| crystal | theory | remark | log10 of the high-pressure-limit rate constant in s⁻¹ at 200 °C | log10 of the high-pressure-limit rate constant in s⁻¹ at 300 °C | log10 of the high-pressure-limit rate constant in s⁻¹ at 400 °C |
|---|---|---|---|---|---|
| gas-phase reaction V(NiPr2)4 → VH(NiPr2)3 + iPrN=CMe2 | transition-state theory on ωB97M(2)//PBE0-D3(BJ) | not checked against measurements | -9.3 | -5.4 | -2.6 |
| gas-phase reaction Al(NEt2)3 → AlH(NEt2)2 + EtN=CHMe | transition-state theory on ωB97M-V//PBE0-D3(BJ) | not checked against measurements | -4.3 | -1.2 | 0.9 |
| gas-phase reaction Si(NHiPr)(NMe2)3 → Si(NH2)(NMe2)3 + propene | transition-state theory on PBE0-D3(BJ) | not checked against measurements | -18.8 | -13.2 | -9.2 |
| gas-phase reaction BCl2(OEt) → BCl2(OH) + C2H4 | transition-state theory on PBE0-D3(BJ) | not checked against measurements | -13.8 | -9.0 | -5.6 |
| gas-phase reaction SiH2(NHtBu)2 → Si(NHtBu)2 + H2 | transition-state theory on r²SCAN-D4//PBE0-D3(BJ) | not checked against measurements | -17.4 | -12.0 | -8.2 |
| the gas-phase reaction Zr(iPr)4 → ZrH(iPr)3 + propene | transition-state theory on r²SCAN-D4//ωB97M-V | not checked against measurements; the saddle lies below the separated products | 0.4 | 2.5 | 4.0 |
| gas-phase reaction AsH2(NEtMe) → AsH + HNEtMe | transition-state theory on CCSD(T)//PBE0-D3(BJ) | not checked against measurements; the products need a change of spin | -5.8 | -2.4 | -0.1 |
| gas-phase reaction BH2(NMe2) → BH3 + MeN=CH2 | transition-state theory on ωB97M(2)//ωB97M-V | not checked against measurements; the saddle lies below the separated products | -12.3 | -7.7 | -4.5 |
| gas-phase reaction Zr(NMe2)3(NEt2) → ZrH(NMe2)3 + EtN=CHMe | transition-state theory on ωB97M(2)//PBE0-D3(BJ) | not checked against measurements; the saddle lies below the separated products | -4.5 | -1.5 | 0.7 |
| gas-phase reaction Sc(NMe2)3 → ScH(NMe2)2 + MeN=CH2 | transition-state theory on r²SCAN-D4//PBE0-D3(BJ) | not checked against measurements; the saddle lies below the separated products | -2.8 | 1.0 | 3.7 |
| the gas-phase reaction AsH2Et → AsH3 + C2H4 | transition-state theory on CCSD(T)//PBE0-D3(BJ) | not checked against measurements | -15.6 | -10.5 | -6.9 |
| gas-phase reaction Ge(NEt2)2 → Ge(NHEt)(NEt2) + C2H4 | transition-state theory on ωB97M-V//PBE0-D3(BJ) | not checked against measurements | -16.4 | -11.2 | -7.5 |
| the gas-phase reaction SiH3(vinyl) → SiH2 + C2H4 | transition-state theory on ωB97M(2)//PBE0-D3(BJ) | not checked against measurements | -18.4 | -12.8 | -8.8 |
| gas-phase reaction GeH3(NMe2) → GeH4 + MeN=CH2 | transition-state theory on CCSD(T)//PBE0-D3(BJ) | not checked against measurements | -23.5 | -17.1 | -12.6 |
| gas-phase reaction AlH2(NHtBu) → AlH + tBuNH2 | transition-state theory on r²SCAN-D4//PBE0-D3(BJ) | not checked against measurements | -15.9 | -10.7 | -7.1 |
| gas-phase reaction Ti(vinyl)(NMe2)3 → TiH(NMe2)3 + C2H2 | transition-state theory on r²SCAN-D4//PBE0-D3(BJ) | not checked against measurements | -9.6 | -5.6 | -2.8 |
| gas-phase reaction ZrEt(NMe2)3 → ZrH(NMe2)3 + C2H4 | transition-state theory on ωB97M(2)//PBE0-D3(BJ) | not checked against measurements | -3.0 | -0.3 | 1.7 |
| the gas-phase reaction AlCl2(OEt) → AlCl2(OH) + C2H4 | transition-state theory on CCSD(T)//PBE0-D3(BJ) | not checked against measurements | -16.2 | -11.1 | -7.4 |
| the gas-phase reaction Mg(OEt)2 → Mg(OH)(OEt) + C2H4 | transition-state theory on PBE0-D3(BJ) | not checked against measurements | -14.5 | -9.6 | -6.1 |
| the gas-phase reaction Ge(nPr)4 → GeH(nPr)3 + propene | transition-state theory on ωB97M(2)//PBE0-D3(BJ) | not checked against measurements | -26.9 | -19.7 | -14.6 |
| the gas-phase reaction SeH(NEtMe) → SeH(NHMe) + C2H4 | transition-state theory on ωB97M(2)//PBE0-D3(BJ) | not checked against measurements | -17.6 | -12.1 | -8.3 |
| gas-phase reaction ZnMe(OiPr) → ZnMe(OH) + propene | transition-state theory on r²SCAN-D4//PBE0-D3(BJ) | not checked against measurements | -12.6 | -7.9 | -4.6 |
| gas-phase reaction SnH3(nPr) → SnH4 + propene | transition-state theory on CCSD(T)//PBE0-D3(BJ) | not checked against measurements | -23.9 | -17.3 | -12.7 |
| the gas-phase reaction Hf(iBu)(NMe2)3 → HfH(NMe2)3 + Me2C=CH2 | transition-state theory on ωB97M-V//PBE0-D3(BJ) | not checked against measurements | -1.1 | 1.4 | 3.1 |